{"compound": "AlP (F-43m) with Be on 3.12% of the Al sites (7.6×10²⁰ cm⁻³)", "system": "periodic array of neutral dopants, at the undoped r2SCAN lattice, no spin-orbit coupling", "method": "r²SCAN", "remark": "the same calculation in HSE06 missed its lab check", "optical effective mass of holes m*_opt [m_0]": 0.646, "ħω_p [eV]": 1.27}
{"compound": "BP (F-43m) with Si on 6.25% of the P sites (2.7×10²¹ cm⁻³)", "system": "periodic array of neutral dopants, at the undoped r2SCAN lattice, no spin-orbit coupling", "method": "r²SCAN", "remark": "the same calculation in HSE06 missed its lab check", "optical effective mass of holes m*_opt [m_0]": 0.460, "ħω_p [eV]": 2.83}
{"compound": "AlSb:Mg (F-43m, N_Mg = 2.7×10²⁰ cm⁻³, 1.56% of Al sites)", "system": "without spin-orbit coupling, r2SCAN+rVV10 cell size and shape kept as before doping, periodically spaced neutral dopants", "method": "LAK on r2SCAN geometries", "remark": "the same calculation in HSE06 missed its lab check", "optical effective mass of holes m*_opt [m_0]": 0.431, "ħω_p [eV]": 0.926}